Calculations on Sc on Al's site next to Y on Al's site in wurtzite AlN (P63mc) (charge -1, spin 1/2, about C1 symmetry, nucleus: N with 4 Al at 1.87 to 1.93 Å, 3.62 Å from the atom with the most spin) with PBEsol on HSE06 geometries yield an isotropic ¹⁴N hyperfine coupling a of 18.3 MHz, an axial ¹⁴N hyperfine coupling b (A∥ = a + 2b) of 0.66 MHz and a net spin on the atom (in its Voronoi cell) of 0.032 electrons.